First-principles data

We ran r2SCAN on cubic AlRhSc₄ (F-43m, #216) and found that its electron count per formula unit in the interstitial region is 0.13.

When HfS3 on SnS2 is calculated with r²SCAN+rVV10, the dipole-induced potential step at the interface is -0.072 eV.